{"formula": "molybdenum mononitride", "sg": "No. 62", "case": "P interstitial migration, parallel to [001], the direction of highest diffusivity, in P2 gas at 1 bar, treated as a dilute solid solution with no compound phases, at equilibrium P replaces one N and pushes it off its site", "xc": "RPBE + harmonic transition-state theory on rescaled r2SCAN geometries and vibrations", "remark": "not checked against measurements; the defect's cell may have distorted, which slightly raises its energy; the small cell strains the interstitial, raising its energy; the small cell strains the saddle, raising its energy; one saddle of the network is mostly a move of host atoms, with an assumed prefactor; a lower path may have been missed; reaching this path from the most stable site may cost more", "log₁₀[Φ/(atoms m⁻¹ s⁻¹)] at 100 °C": -74.8, "log₁₀[Φ/(atoms m⁻¹ s⁻¹)] at 400 °C": -33.7, "log₁₀[Φ/(atoms m⁻¹ s⁻¹)] at 800 °C": -14.7}
{"formula": "one Cs atom on free-standing monolayer 1T-HfSe2 with one Se vacancy in the upper face", "xc": "HSE06+rVV10 on r2SCAN+rVV10 geometries", "remark": "the same calculation in r2SCAN+rVV10 missed its lab check; may not be converged", "transition-state energy relative to the isolated atom, for passage through the sheet [eV]": 2.98, "transition-state energy for passing through the sheet, relative to an adatom on the pristine sheet [eV]": 5.78}
{"formula": "initially bare Si0.5Ge0.5(100), with buckled dimers (p(2×2)), after adsorbing 13.1 H per nm²", "case": "1.23 nm² cell", "xc": "r2SCAN+rVV10", "remark": "a rebuilt layer, which a real surface needn't reach; one random arrangement of the alloy", "mean net atomic charge (Bader) before modification, surface Ge that gains 1 added H neighbours [e]": 0.00, "average Bader charge on surface Ge atoms with 1 added H, after surface modification [e]": 0.04, "mean length of the intact back bonds to Ge, Si before the modification (surface Ge bonded to 1 H of the added atoms) [Å]": 2.477, "mean length of the intact back bonds to Ge, Si after the modification (surface Ge bonded to 1 H of the added atoms) [Å]": 2.404}
{"formula": "glassy CaMgSi₂O₆", "case": "reaction Ca-O + HF → Ca-F + H-O of one molecule with one Ca-O bond, minimum from a search over such bonds", "xc": "PBE0-D3(BJ) on r2SCAN+rVV10 geometries", "remark": "the same calculation in r2SCAN+rVV10 missed its lab check on reaction energies; a learned potential made the glass; the search is unsure in glasses with a metal", "reaction energy relative to the gas-phase molecule and the pristine glass (negative = exothermic) [eV]": -1.65}
{"formula": "a single S adatom on W(100)", "xc": "RPBE", "remark": "not checked against measurements", "adsorption energy referenced to the isolated gas-phase atom (negative if bound) [eV]": -5.970}
{"formula": "amorphous oxide with a metal composition of In:Ga:Zn = 1:3:2", "case": "O atom (neighbours Zn at 1.94 Å (which has 4 O), Zn at 2.01 Å (4 O), Zn at 2.06 Å (4 O), In at 2.17 Å (6 O)), defect-free, melt-quenched sample 8", "xc": "r2SCAN", "remark": "not checked against measurements; a learned potential made the glass", "initial-state O 1s binding energy relative to the average for oxygen in the defect-free film [eV]": -0.13}
{"formula": "ordered Hf₀.₅Zr₀.₅O₂", "sg": "No. 7", "case": "N_O-Sc_Hf complex, polar orthorhombic phase, alternating Hf and Zr (001) planes, +2 charge state, 3-fold coordinated O site, C1 symmetry", "xc": "RPBE at r2SCAN's lattice", "average distance between the defect N atom and 2 neighboring O atoms [Å]": 1.472}
{"formula": "rutile tin dioxide", "sg": "No. 136", "case": "Niᵢ, q = +2, S = 2/2, n_def = 1×10²⁰ cm⁻³, without phonon–carrier scattering, orientational average", "xc": "HSE06 (partly with r2SCAN force constants) + T-matrix and Boltzmann transport", "remark": "the same calculation in r2SCAN missed its lab check on dopants that give free carriers; the defect's scattering is probably a little low; leaves out scattering by the defect's spin or reorientation", "lattice thermal conductivity at 300 K with defect scattering from force-constant changes only (defect mass neglected) [W/m-K]": 34.3}